Computed values

Compound  Symmetry  System  Method  net spin moment [μB/atom]
V3Co2  P4/mmm  on the lattice of V3Ru2  GGA-PBEsol  0.66
VCo₂Ge  Fm-3m  -  r²SCAN  0.75